Computed values

A neutral Zr vacancy (6-fold site) in Zr10CrSb4As in C2 (32-atom cell) was studied in PBEsol+DMFT, where its highest long-lived on-site d-electron moment in the paramagnetic (PM) phase equals 0.480 Bohr magnetons and its largest instantaneous d-electron local moment equals 2.140 Bohr magnetons.

the Au₂AgZn₄(0001) surface in R3̄m, No. 166 (20.7-Å-thick slab) was studied in PBEsol, where its workfunction equals 4.2 eV.

Within GAM, a neutral vacancy on the gallium sublattice in IrPdCuGa in F4̄3m, No. 216 (32-atom supercell) is found to have an electronic density of states near the Fermi level (within about 0.4 eV) of 0.675 states/eV per atom.

A neutral calcium-on-magnesium antisite defect (14-fold site) in CaMg₈Al₄ in C2/m, No. 12 (26-atom supercell) was studied in HSE03, where its electronic density of states near the Fermi level (within about 0.4 eV) equals 0.372 states/eV per atom.

Within HSE12s, Pt substituting for Ni in Ru2NiCuAl4 in Cm (1 in 4) is found to have an electronic density of states near the Fermi level (within about 0.4 eV) of 0.222 states/eV per atom.

Substitutional europium on the strontium site (14-fold site) in Sr₅Bi₃ in P6₃/mcm, No. 193 (1 out of 20) was studied in HSE06 (remark: doubtful: the cells may be in different spin or electronic states, so their differences needn't come from the stated change), where its ΔE_sub equals -0.5 eV.

Within vdW-DF3-opt2, a neutral P vacancy (site 2 of 2) in Al6P2AsSb3 in P3m1 (48-atom cell, from the pure elements) (remark: doubtful: it includes the strain energy of another functional's geometry) is found to have a formation energy of 3.1 eV.

A neutral vacancy on the zirconium sublattice (site 3 of 3) in HfZr₅N₆ in P6̄m2, No. 187 (48-atom supercell) was studied in PBEsol, where its electronic density of states near the Fermi level (within about 0.4 eV) equals 0.260 states/eV per atom.